* Ba2As [I4/mmm]: HSE06, intrinsic part, bands filled at 300 K (remark: without its moments) HSE06 SHC 16 ħ/e S/cm
* IrCuB [Fdd2]: HSE06, intrinsic part, bands filled at 300 K HSE06 SHC 122 ħ/e S/cm, unconventional spin Hall conductivity (HSE06, spin polarisation along the spin flow) 134 ħ/e S/cm